| Compound | Space group | Case | Method | Remark | Result |
|---|---|---|---|---|---|
| non-polar orthorhombic (Pbcn) HfO2 with Sc on 6.25% of the cation sites and compensating vacancies on 1.56% of the O sites | - | clamped to the polar phase's (111) plane at +3% biaxial strain, in its own lowest orientation, one quasi-random Hf30Sc2O63 cell | PBEsol | not checked against measurements | smallest of the three pseudocubic lattice parameters 5.010 Å; intermediate axis length of the pseudocubic unit cell 5.191 Å; length of the longest pseudocubic cell edge 5.525 Å |
| pristine C54 TiSi2(001) | - | C atom (in C3CoO3; bonded to O and Co, and to Ti of the surface; one of 2 alike) of reacted Co(CO)3(NO) (split into C3CoO3 (on Si and Ti), N (on Si and Ti) and O (on Si and Ti)), at a coverage of 0.64/nm² | RPBE ΔSCF on r2SCAN+rVV10 geometries | its lab check passed, but had no case like this; the thin slab distorts; the surface is metastable, as it has a lower form; other products may be lower | EB(C 1s) (EF = 0, calibrated to one experimental line) 286.01 eV |
| hexagonal La2O3 | P-3m1 | Al on La's site next to Ge on La's site, charge 0, spin 1/2, about C1 symmetry, nucleus: Ge with 3 O at 1.80 to 1.83 Å, part of the defect and with the most spin | r2SCAN on HSE06 geometries | this charge is never the stable one; the isotropic part lacks core polarization | isotropic ⁷³Ge hyperfine constant -547 MHz; anisotropic ⁷³Ge hyperfine coupling constant b (A∥ = a + 2b) -18.8 MHz |
| h-BN | P63/mmc, hexagonal | C–Be complex (C_N–Be_B), at the measured lattice, charge +1, spin 1/2, about Cs symmetry, nucleus: B with 3 N at 1.44 to 1.46 Å, 1.46 Å from the atom with the most spin, mean of 2 alike, the lower in isotropic coupling's size of 2 such | PBEsol on HSE06 geometries | - | isotropic ¹¹B hyperfine coupling constant -7.94 MHz; dipolar hyperfine coupling T of ¹¹B (A∥ = a_iso + 2T) 1.79 MHz; ¹¹B quadrupolar coupling constant CQ 3.44 MHz; Voronoi spin population of the atom 0.004 electrons |